DFT results

Task: estimate the r2SCAN+rVV10 with HSE06 band edges result for a film of MgCu2-type YNi2(110) on cubic scandium oxide (110) (remark: this method failed a lab check: a barrier's change between two metals on one substrate).
Answer: barrier height ΦBn 1.30 eV and barrier height ΦBp 4.38 eV